GeSnSi2O8 (Pmmm) by PW91 (remark: doubtful: it includes the strain energy of another functional's geometry) => mixing enthalpy with respect to Pmmm GeSi₃O₈ and Pmmm GeSn₃O₈ 111.5 meV per atom